MgCu2SiSe2S2 in No. 42, 300 K
functional: r²SCAN
50% quantile of the κL-weighted phonon frequency distribution for a 100 nm grain size: 49 1/cm
90% quantile of the κL-weighted phonon frequency distribution for a 100 nm grain size: 149 1/cm

KNbS2 in P63/mmc, at 600 K
functional: r²SCAN
50% quantile of the κL-weighted phonon frequency distribution for a 100 nm grain size: 104 1/cm
90% quantile of the κL-weighted phonon frequency distribution for a 100 nm grain size: 177 1/cm